Crystal  Symmetry  System  Functional  Remark  Formation energy [eV per atom]  expt.
TiSSe  P3m1  -  PBE+D3(BJ)  -  -1.28  -
Ge2Al2S5  P-3m1, #164  2D sheet, 1L  r2SCAN meta-GGA  doubtful: it includes the strain energy of another functional's geometry  -0.70  -
tetragonal SiS2  I-42d  -  DFT (PBEsol)  -  -0.66  SiS2 (Ibam): formation enthalpy -250.6 kJ/mol (298 K)
ordered In0.6Ga0.4P0.4As0.6  Imm2, #44  -  PET-OMat-S (machine-learned potential)  -  -0.26  -
ordered Hf0.5Zr0.5O2  P21/m, #11  -  SevenNet-0+D3(BJ) (machine-learned potential)  -  -3.51  -
VReS4  -  sheet  DFT-LDA  -  -1.04  -
InAlO3  C2/m, #12  -  PBE+D3(BJ)  doubtful: it includes the strain energy of another functional's geometry  -2.26  -
NiPtAl14  Cmmm, #65  -  DFT (PBE)  doubtful: it includes the strain energy of another functional's geometry  -0.19  -